Simulation summary

formula & case & method & remark & result \\
\hline
amorphous In-Ga oxide (In:Ga = 1:1) & Ga atom (bonded to 4 O at 1.85 to 1.94 Å), defect-free, quenched sample 1 & LAK on r2SCAN geometries & such values missed their lab check; a learned potential made the glass; the sign means little, as η is near 1 & quadrupole coupling C_Q of ⁷¹Ga 11.4 MHz \\
mono-Cl-terminated Si(100)-(2×1) (one Cl bonded to each dimer atom) & etch step (*Ge)2SiCl2 + HCl(g) → (*Ge)SiCl3 + *GeH (HCl breaking the Si-Ge back bond; once the site has reacted with 1 Cl2; Ge in place of three of the site's Si neighbours), 1.18 nm² cell & ωB97M-V//r2SCAN+rVV10 & not checked against measurements; includes the strain of a crowded layer & adsorption energy before reaction (negative if bound) -0.17 eV; reaction energy (from the separated reactants to the product) -0.17 eV; reaction energy (from the separated reactants to the product, at the best site found) -1.00 eV \\